Computed values

| Compound | Method | ΔE relative to C2/m [meV atom⁻¹] |
|---|---|---|
| diamond (C) | RPA@r²SCAN | -237.2 |